First-principles data

Within HSE06, V_O near the a-Al₂O₃/bixbyite-In₂O₃(001) interface (d = 5.1 Å from interface 2 into a-Al₂O₃, local coordination 3 × Al) (remark: one site in one model; one charge is only metastable; a nearby site is lower; a lower state of another sort isn't counted; the defect moves or rebonds away from this site; a lower structure may be missing; this method missed its lab check) is found to have a +2/+1 thermodynamic transition level with respect to the VBM of bixbyite In₂O₃ of 4.56 eV, a transition level below conduction band of bixbyite In2O3 (+2/+1) of -1.96 eV, an E(+2/+1) − EV, with EV of amorphous Al₂O₃ of 4.30 eV, a (+2/+1) charge transition level below the CBM of amorphous Al₂O₃ of 1.13 eV, a +2/0 thermodynamic transition level with respect to the VBM of bixbyite In₂O₃ of 4.13 eV and a transition level below conduction band of bixbyite In2O3 (+2/0) of -1.53 eV.